{"compound": "G-phase Al16Co7Zr6", "method": "DFT (PBEsol)", "density of states within about 0.4 eV of the Fermi level [states/eV per atom]": 0.720}
{"compound": "NiCa2H4", "space_group": "Cmmm", "system": "Li-for-Ca substitution, 1 in 8", "method": "DFT (PBE)", "density of states within about 0.4 eV of the Fermi level [states/eV per atom]": 0.278}